Calculated properties

crystal	space group	system	method	adsorption energy E_ads of OH calculated using HSE06 with the D4 dispersion correction [eV]
orthorhombic Cr₂Mo₃O₁₂	-	(100)-oriented surface, slab: large	the study of adsorption in HSE06+D4 (starting from r2SCAN's structures)	1.21
epsilon-Bi2O3	Pccn	(110) surface, slab: large	the study of adsorption in HSE06+D4 (starting from r2SCAN's structures)	1.92
NiHfW₃O₁₂	#148	(0001)-oriented surface, slab: large	the study of adsorption in HSE06+D4 (starting from r2SCAN's structures)	1.54
AgScV₂O₇	#14	(010)-oriented surface, slab: large	the study of adsorption in HSE06+D4 (starting from r2SCAN's structures)	1.41
MgTa2O6	P42/mnm	(100) surface, slab: large	the study of adsorption in HSE06+D4 (starting from r2SCAN's structures)	1.51
Pb₂O₃	#148	(0001)-oriented surface, slab: large	the study of adsorption in HSE06+D4 (starting from r2SCAN's structures)	2.25
hexagonal La₂O₃	#164	(011̄1)-oriented surface, slab: large	the study of adsorption in HSE06+D4 (starting from r2SCAN's structures)	1.13
Fe₂Mo₃O₁₂	#148	(011̄2)-oriented surface, slab: large	the study of adsorption in HSE06+D4 (starting from r2SCAN's structures)	2.24
SrCu₂O₄	#141	(105)-oriented surface, slab: large	the study of adsorption in HSE06+D4 (starting from r2SCAN's structures)	0.04
triclinic CuWO₄	-	(010)-oriented surface, slab: large	the study of adsorption in HSE06+D4 (starting from r2SCAN's structures)	2.45
Cr₂WMo₂O₁₂	#60	(100)-oriented surface, slab: large	the study of adsorption in HSE06+D4 (starting from r2SCAN's structures)	1.17